GGA-PBEsol predicts that Ti₃VC₃ in Cmcm, #63 has a D(E) averaged from about 0.4 eV below to about 0.4 eV above EF of 0.454 states/eV per atom, a polycrystalline shear modulus in the Voigt-Reuss-Hill approximation of 137.4 GPa, a VRH-averaged elastic modulus E of 341.4 GPa, a VRH Poisson's ratio of 0.243, an aggregate compressional wave velocity VP of 8.964 km s⁻¹ and a polycrystalline shear wave velocity of 5.225 km s⁻¹.
GGA-PBEsol predicts that Hg₄Zn₂S₃Te₃ in P3m1, #156 (P = 6 GPa) has a calculated VBM–CBM gap of 0.0 eV.